Calculated properties

[transition-state theory on optB88-vdW//r²SCAN+rVV10] a-SiO2 slab with 4.1 surface OH per nm², reaction O-H* + HfCl4 → O-HfCl3* + HCl at a full inhibitor layer of butylphosphonic acid (bound by BuPO3H2 + OH* → PC4H10O3* + H2O; 3.4 per nm²), less one molecule per cell,, 1.45 nm² periodic slab, gas held at 10 Pa (remark: not checked against measurements; one patch of a glass that a learned potential made; the slab has a lower form; with estimated vibrations): log10 of the net rate per site in s⁻¹, ignoring competing reactions (150 °C) = -2.5, log10 of the net rate per site in s⁻¹, ignoring competing reactions (250 °C) = 0.5, log10 of the net rate per site in s⁻¹, ignoring competing reactions (350 °C) = 2.5